DFT results

## KZnP (potassium zinc phosphide) in #194
Boltzmann equation in r²SCAN results
r2SCAN BTE lattice thermal conductivity at 300 K, averaged over x, y and z: 6.39 W m-1 K-1
lattice thermal conductivity anisotropy κ_max/κ_min at 300 K (r2SCAN): 3.2
lattice thermal conductivity along the least conductive direction at 300 K (r2SCAN): 2.62 W m-1 K-1
mean relative spectral width of the phonon modes at 300 K from Boltzmann transport theory at the r²SCAN level: 1.0 %

## marcasite ruthenium diphosphide
Boltzmann equation in r²SCAN results
r2SCAN BTE lattice thermal conductivity at 300 K, averaged over x, y and z: 40.25 W m-1 K-1
lattice thermal conductivity anisotropy κ_max/κ_min at 300 K (r2SCAN): 1.0
lattice thermal conductivity along the least conductive direction at 300 K (r2SCAN): 39.51 W m-1 K-1
mean relative spectral width of the phonon modes at 300 K from Boltzmann transport theory at the r²SCAN level: 0.4 %